r²SCAN gives CaLa5Ga3 (P6_3/mcm) an energy of formation of -0.47 eV/atom.

r²SCAN+rVV10 predicts that La2GaAlBr2 (P3m1) has an energy of formation of -1.43 eV/atom.